Simulation summary

Compound & System & Theory & Remark & Reaction energy (from the separated reactants to the adsorbed products) [eV] \\
\hline
Ru (0001), bare & reaction Ru(tmm)(CO)3 → C7H5O3Ru* + H* (by C-H scission; Ru(tmm)(CO)3 = tricarbonyl(trimethylenemethane)ruthenium) at a full inhibitor layer of ethanethiol (bound by EtSH → C2H5S* + ½ H2; 6.3 per nm²), less one molecule per cell,, 1.57 nm² cell & r2SCAN+rVV10 & not checked against measurements; the inhibitors move aside, over an unknown barrier & 0.47 \\